La$_{3}$BiS$_{2}$ [P$\bar{3}$m1] by r2SCAN+rVV10 → N(E$_{F}$) including spin-orbit coupling 0.44 per eV per atom
Nb5Pd [Cmmm] by r2SCAN meta-GGA → DOS at E$_{F}$ 0.79 per eV per atom